Calculated properties

crystal & space group & system & theory & remark & result \\
\hline
tetragonal Co5Si(101) surface & P4/mmm & 5.0 Å film & HSE06 & doubtful: it includes the strain energy of another functional's geometry & γ_surf 1.81 J/m2 \\
triclinic Cs2Ti2TeSe3 & P1 & - & SevenNet-0 (machine-learned potential) & - & incompressibility 12 GPa \\
trigonal RbGeSbBr6 & P312 & neutral Li interstitial, 27-atom cell & GGA-PBEsol & - & net spin magnetization integrated over the cell 1 μB \\
ilmenite-type MgGeO3(10-11) surface & R-3 & 8.2 Å film & HSE06 & - & electron affinity (EA) 2.83 eV \\
tetragonal Sc4CS3 & I4/mmm & - & GGA-PBEsol & - & volume per atom 16.0 Å3/atom \\
Ta3Ir4Al & P4/mmm & - & vdW-DF2 & - & N(E) within ~0.4 eV of EF 0.627 states/eV per atom \\
tetragonal ScFe4As2(100) surface & P42/mnm & 10.4 Å film & r²SCAN & - & N(E) within ~0.2 eV of EF 0.545 states/eV per atom; spin polarization near the Fermi level -41.90 %; maximum local spin moment 3.031 μB \\
cubic Mn3Co & Fm-3m & substitutional Fe impurity at the Mn site (next to 8 Mn), 1 in 24 & GGA-PBEsol & doubtful & substitutional energy -0.13 eV \\